First-principles data

## Ti5Si3 [P63/mcm], Cr on Si's site, rich limits set by the pure elements or spontaneous vacancies, ignoring other compounds
RPBE on r2SCAN geometries results
remark: not checked against measurements
solution energy of Cr under Ti-rich conditions, relative to bulk Cr: 0.92 eV
solution energy of Cr under Si-rich conditions, relative to bulk Cr: 2.92 eV